DFT results

Crystal  Space group  Functional  Mean Ba Bader volume [Å³]  Mean In Bader volume [Å³]  Mean Al Bader volume [Å³]
Al1 Ba2 In2  C2/m  r2SCAN meta-GGA  32.5  42.1  26.4